DFT results

1. short-circuited RuO2(100)/Hf0.5Zr0.5O2(001)/RuO2(100) capacitor with a polar Pca2_1 film and O-terminated electrodes, 8 cation planes thick, ordered alloy, rutile RuO2 strained to fit the film, abrupt single-domain model, polarization counted from cubic fluorite, with 1/2 O removed and 1/2 N added for each outermost cation at its top interface, polarized away from the top interface, at the interface that the polarization points away from: r2SCAN+rVV10 (remark: not checked against measurements; an electrode reconstructed) signed distance from the film's outermost cation plane to its outermost oxygen atom (outward positive) 1.36 Å